DFT results

Within LAK on r²SCAN geometries, CdTe (F-43m) with Cu replacing 3.12% of the Cd atoms (4.5×10²⁰ cm⁻³) (periodic array of neutral dopants, at the undoped r2SCAN+rVV10 lattice, no spin-orbit coupling) (remark: not checked against measurements) is found to have a share of the conduction band edge on Cu of 1.0 % and a spin splitting of the conduction band edge (minority minus majority) of 0.000 eV.